Within PET-OMAD-S (machine-learned potential), Mo2PtAg (Pmm2) (-2% uniaxial strain along [001]) is found to have a strain energy of 6.145 meV/atom and a σ (uniaxial, tension positive) of -6.506 GPa. SnGeBi2Te5 (R3m) (-0.5% biaxial strain in the (0001) plane) was studied in LDA, where its strain energy equals 0.385 meV/atom and its average in-plane stress (tensile positive) equals -0.395 GPa. Within GFN1-xTB (tight binding), trigonal WMoS3Se (P3m1) (-1.5% biaxial strain in the (0001) plane) (remark: doubtful: it relaxed to a cell whose proportions differ from the given one's by over 8%) is found to have a strain energy of 5.201 meV/atom and an average in-plane stress (tensile positive) of -3.217 GPa. rhombohedral Ge9Si (R3m) (-1.2% biaxial strain in the (0001) plane) was studied in PBEsol, where its strain energy equals 3.479 meV/atom and its average in-plane stress (tensile positive) equals -2.140 GPa. tetragonal PtBi4 (P4/nbm) (+3.6% shear strain between [110] and [001]) was studied in PBE, where its strain energy equals 0.330 meV/atom and its τ_shear equals 0.148 GPa. Within Stillinger-Weber (force field), Cd3Hg3S4Se2 (Cm) (+0.8% uniaxial strain along [100]) is found to have a strain energy of 0.408 meV/atom and a σ (uniaxial, tension positive) of 0.629 GPa. CuGaAsCl (I212121) (-2.4% biaxial strain in the (100) plane, other dimensions held) was studied in PET-OMat-S (machine-learned potential), where its strain energy equals 7.334 meV/atom and its average in-plane stress (tensile positive) equals -2.268 GPa. Within MACE-MPA-0 (machine-learned potential), orthorhombic InAl2As2Sb (Imm2) (-2% uniaxial strain along [001]) is found to have a strain energy of 1.486 meV/atom and a σ (uniaxial, tension positive) of -0.850 GPa. Within PBE, In2Ga2SeTe3 (Fmm2) (-1.2% biaxial strain in the (001) plane) is found to have a strain energy of 1.551 meV/atom and an average in-plane stress (tensile positive) of -0.647 GPa. Within EAM (force field), tetragonal Fe5Co2PdNi2 (P4/mmm) (+0.75% uniaxial strain along [001]) (remark: doubtful: it relaxed to a cell whose proportions differ from the given one's by over 8%) is found to have a strain energy of 0.075 meV/atom and a σ (uniaxial, tension positive) of 0.262 GPa. Within PBEsol, T2-MgAl2C2 (P-3m1) (-2.4% biaxial strain in the (11-20) plane, other dimensions held) is found to have a strain energy of 14.76 meV/atom and an average in-plane stress (tensile positive) of -8.841 GPa. tetragonal Na3PaF8 (I4/mmm) (+2.4% uniaxial strain along [001], other dimensions held) was studied in r2SCAN, where its strain energy equals 2.318 meV/atom and its σ (uniaxial, tension positive) equals 2.276 GPa.